orthorhombic ordered Hf1.5Ti0.5ON2 (Ibca, #73) by DFT-r2SCAN → enthalpy of formation -2.4 eV atom⁻¹
triclinic HfV10O27 (P1, #1) by DFT-HSE06 → enthalpy of formation -2.4 eV atom⁻¹
orthorhombic IrS2 (Pnma, #62) by DFT-r2SCAN → calculated Eg 0.6 eV [lab value: optical gap 0.9 eV (orthorhombic, polycrystal, p-type)]
monoclinic Fe2Al2Ge(20-1) slab (C2/m, #12) by DFT-r2SCAN → specific surface energy 1.4 J m-2
monoclinic K2ZnZrSe3S (Cm, #8) by DFT-r2SCAN → shear elastic modulus 20 GPa, modulus of elasticity 52 GPa
trigonal KLa2SbTe2(0001) slab (P-3m1, #164) by r²SCAN+rVV10 (remark: may be polar) → specific surface energy 0.8 J m-2
NaCdAlF6 (P6322) by r²SCAN+U, scaled to measurement → r²SCAN+U emission energy Eem of Mn²⁺ 2.51 eV
tetragonal Mg2TiO4, neutral O vacancy by DFT-r2SCAN → vacancy-induced change in total magnetic moment 0.00 μB
In2SeS2 (Fddd), Cl on S's site by a hydrogen-like model (on r²SCAN's band mass) (remark: a hydrogen-like estimate) → donor transition level of the dopant below the conduction-band minimum 0.01 eV, deepest defect energy level (above the VBM or below the CBM, whichever is closer) 0.01 eV
trigonal W3C2 (P31m, #157) by DFT-r2SCAN → enthalpy of formation 0.0 eV atom⁻¹
triclinic Ca17CuMo5ReO36 (P1, #1) by DFT-HSE06 → calculated Eg^SOC 1.64 eV
LaNiIrGa2 (P4/nmm), (103) surface by DFT-r2SCAN (remark: on (103), C next to Ir and La, H to Ir) → energy barrier for dissociating gaseous CH4 on the surface (r²SCAN) 0.65 eV, CH4 dissociation barrier relative to the adsorbed molecule at the r2SCAN level 0.87 eV, transition-state energy ETS for dissociative adsorption of CH4 (r²SCAN) 0.65 eV
trigonal Ta5C3N3 (P-31m, #162) by DFT-r2SCAN → calculated Eg 0.0 eV
cubic SrYPd6B (F-43m, #216) by DFT-r2SCAN → enthalpy of formation -0.7 eV atom⁻¹
cubic MnFeCo2 (Fm-3m, #225) by DFT-r2SCAN → shear elastic modulus 123 GPa, modulus of elasticity 306 GPa
trigonal Hf2Ru5Ga2 (P3m1, #156) by DFT-r2SCAN → enthalpy of formation -0.5 eV atom⁻¹